DFT results

Compound, Symmetry, System, Functional, Remark, Smallest-magnitude principal value of the ¹⁷O hyperfine tensor [MHz], ¹⁷O A-tensor eigenvalue of intermediate magnitude [MHz], Oxygen-17 hyperfine interaction tensor eigenvalue farthest from zero [MHz], A_iso^core(¹⁷O) [MHz]
monoclinic ZrO2, P21/c, "Ge on Zr's site next to Ge on Zr's site, charge -1, spin 1/2, about C1 symmetry, nucleus: O with 3 Zr at 2.13 to 2.24 Å and 1 Ge at 2.41 Å, 2.41 Å from the atom with the most spin", HSE06, this charge is never the stable one, -38.0, -38.1, -74.6, 9.63
alpha-aluminum(III) oxide, -, "Va(O)–Hf(Al) complex, charge -1, spin 1, about C1 symmetry, nucleus: O with 4 Al at 1.86 to 1.96 Å, 3.44 Å from the atom with the most spin", HSE06, the ground state is unsure, -14.6, -14.8, -19.7, 0.97
ferroelectric orthorhombic hafnium(IV) oxide, -, "O(i)–Ti(Hf) complex, charge +1, spin 1/2, about C1 symmetry, nucleus: O with 1 Ti at 1.99 Å and 2 Hf at 2.09 to 2.12 Å, 3.34 Å from the atom with the most spin", HSE06, this charge is never the stable one; the electron may be partly the host's own, -0.34, -0.49, -10.9, 2.80
HfZrO4, Pc, "Al on Zr's site next to Al on Zr's site, polar orthorhombic phase, Hf and Zr in alternate (001) planes, charge -1, spin 1/2, about C1 symmetry, nucleus: O with 1 Al at 2.04 Å, 1 Zr at 2.04 Å, 1 Hf at 2.14 Å and 1 O at 2.24 Å, 2.24 Å from the atom with the most spin", HSE06, this charge is never the stable one, -24.1, -24.9, -131, 30.0